First-principles data

Formula, System, Theory, Remark, ΔE_ads for the molecularly adsorbed state (negative = stable) [eV]
amorphous SiO2 with 4.1 OH/nm², "bis(tert-butylimido)bis(dimethylamido)molybdenum adsorbed on a full inhibitor layer of (dimethylamino)trimethylsilane (bound by SiMe3(NMe2) + H* → SiC3H9* + C2H7N; 2.8 per nm²), 1.45 nm² supercell", r²SCAN+rVV10, not checked against measurements; one patch of a glass that a learned potential made; the slab has a lower form, -0.67